DFT results

monoclinic HfVSe<sub>4</sub> (P2/m), two-dimensional crystal, 1 layer by PBE+D3(BJ) -> cleavage energy 0.53 J/m²
trigonal ZrTiBr<sub>2</sub> (P3m1), two-dimensional crystal, 1 layer by PBE+D3(BJ) -> cleavage energy 0.37 J/m²
3R-NbS<sub>2</sub> (R3m), two-dimensional crystal, 3 layers by rev-vdW-DF2 -> cleavage energy 0.47 J/m²
rhombohedral CaSiTe<sub>3</sub> (R3m), two-dimensional crystal, 2 layers by optB88-vdW -> cleavage energy 0.38 J/m²